perovskite-type ScRh3B by r2SCAN -> shear modulus of elasticity 104 GPa, Young's modulus of elasticity 269 GPa
HgNi8Co3(PO4)8 (space group P1) by r²SCAN+U -> shear modulus of elasticity 49 GPa, Young's modulus of elasticity 128 GPa
Zr5Ge3 (space group P63/mcm) by PBEsol -> shear modulus of elasticity 81 GPa, Young's modulus of elasticity 202 GPa
Hf2CoAl3 (space group R-3m) by r2SCAN -> shear modulus of elasticity 104 GPa, Young's modulus of elasticity 249 GPa
Sc11CrW12O48 (space group P2/m) by r²SCAN+U -> shear modulus of elasticity 103 GPa, Young's modulus of elasticity 267 GPa
Li2Mg6Al (space group C2/m) by r2SCAN -> shear modulus of elasticity 21 GPa, Young's modulus of elasticity 53 GPa
AcIr6Si4 (space group P-6m2) by r2SCAN -> shear modulus of elasticity 112 GPa, Young's modulus of elasticity 291 GPa
ZrVSi (space group I4/mmm) by r2SCAN -> shear modulus of elasticity 78 GPa, Young's modulus of elasticity 198 GPa
Cd5OS4 (space group I-4m2) by r²SCAN+D4 -> shear modulus of elasticity 16 GPa, Young's modulus of elasticity 44 GPa
Ga2SnTe (space group I-42d) by LDA -> shear modulus of elasticity 25 GPa, Young's modulus of elasticity 65 GPa
chalcopyrite cadmium silicon arsenide by r2SCAN -> shear modulus of elasticity 35 GPa, Young's modulus of elasticity 89 GPa
Ca3PdN (space group Pnma) by r2SCAN -> shear modulus of elasticity 30 GPa, Young's modulus of elasticity 78 GPa
NaZn2O(BO3) (space group P2_1/c) by r2SCAN -> shear modulus of elasticity 33 GPa, Young's modulus of elasticity 87 GPa
Sc6Ga2O (space group P-3m1) by r²SCAN+rVV10 -> shear modulus of elasticity 58 GPa, Young's modulus of elasticity 142 GPa
Ti3Ge2 (space group P4/mbm) by r2SCAN -> shear modulus of elasticity 92 GPa, Young's modulus of elasticity 225 GPa
EuIrIn2 (space group Cmcm) by r2SCAN -> shear modulus of elasticity 30 GPa, Young's modulus of elasticity 80 GPa
SrLaPt2P2 (space group P63/mmc) by r2SCAN -> shear modulus of elasticity 47 GPa, Young's modulus of elasticity 121 GPa
ZnIn2SnO6 (space group Ibca) by r2SCAN -> shear modulus of elasticity 65 GPa, Young's modulus of elasticity 173 GPa
La6Ir3Sn (space group P2_1/m) by r²SCAN+rVV10 -> shear modulus of elasticity 18 GPa, Young's modulus of elasticity 50 GPa
Fe4Al3Si (space group I4/mmm) by r2SCAN -> shear modulus of elasticity 80 GPa, Young's modulus of elasticity 191 GPa
Al2Te5 (space group I4/m) by r²SCAN+rVV10 -> shear modulus of elasticity 21 GPa, Young's modulus of elasticity 48 GPa
Hf2Ta2C3 (space group C2/m) by r2SCAN -> shear modulus of elasticity 157 GPa, Young's modulus of elasticity 384 GPa
ZrFe3 (space group R-3m) by r2SCAN -> shear modulus of elasticity 86 GPa, Young's modulus of elasticity 217 GPa
CaTcO3 (space group Pnma) by r2SCAN -> shear modulus of elasticity 91 GPa, Young's modulus of elasticity 236 GPa
CaSc2O4 (calcium scandate) (space group Pnma) by r2SCAN -> shear modulus of elasticity 92 GPa, Young's modulus of elasticity 231 GPa
Hf5ZrC6 (space group C2/m) by r2SCAN -> shear modulus of elasticity 191 GPa, Young's modulus of elasticity 453 GPa
Sc3ZrN4 (space group Cmmm) by r²SCAN+rVV10 -> shear modulus of elasticity 178 GPa, Young's modulus of elasticity 425 GPa
PmAu5 (space group F-43m) by r2SCAN -> shear modulus of elasticity 26 GPa, Young's modulus of elasticity 72 GPa
SrPb3S4 (space group Pm-3m) by r²SCAN+rVV10 -> shear modulus of elasticity 32 GPa, Young's modulus of elasticity 82 GPa
Pd2Au3In3 (space group P-62m) by r²SCAN+rVV10 -> shear modulus of elasticity 40 GPa, Young's modulus of elasticity 108 GPa
Lu2Te5O13 (space group P-1) by r²SCAN+D4 -> shear modulus of elasticity 33 GPa, Young's modulus of elasticity 80 GPa
Ba3VO5 (space group P4/ncc) by r²SCAN+U -> shear modulus of elasticity 32 GPa, Young's modulus of elasticity 82 GPa